Computed values

PtRhSr2Zn in Imm2
functional: DFT-r2SCAN
states at the Fermi level: 0.35 per eV per atom

CuI8Mn3 in C2/m
functional: r2SCAN+U+rVV10
states at the Fermi level: 0.23 per eV per atom

Ag2AlSn in P4/mmm
functional: DFT-r2SCAN
states at the Fermi level: 0.31 per eV per atom

Ir3LaMg3Y2 in Amm2
functional: DFT-r2SCAN
states at the Fermi level: 0.51 per eV per atom

LaPdZnSi2 in I-4m2
functional: DFT-r2SCAN
states at the Fermi level: 0.24 per eV per atom

HfTiW in Imma
functional: DFT-r2SCAN
states at the Fermi level: 1.57 per eV per atom

GaPrPt in Pnma
functional: DFT-r2SCAN
states at the Fermi level: 0.54 per eV per atom

FePt9Ti2 in P4/mmm
functional: DFT-r2SCAN
states at the Fermi level: 0.39 per eV per atom

AgBaIn3 in Cmcm
functional: DFT-r2SCAN
states at the Fermi level: 0.42 per eV per atom

Br2I2LaSr in C2/c
functional: r2SCAN+rVV10
states at the Fermi level: 0.095 per eV per atom

Cr2FeTe4 in C2/m
functional: DFT-r2SCAN
states at the Fermi level: 0.30 per eV per atom

Pt9Sr2Y in R-3m
functional: DFT-r2SCAN
states at the Fermi level: 0.61 per eV per atom